compound; space group; theory; result
tetragonal Ga4Pt3La; P4/mmm, #123; DFT-r2SCAN; "mean Bader basin volume (La) 21.4 Å³; mean Bader basin volume (Pt) 24.5 Å³; mean Bader basin volume (Ga) 14.1 Å³"
trigonal CeTlCsF6; P312, #149; DFT-r2SCAN; distance to the next valence band 1.15 eV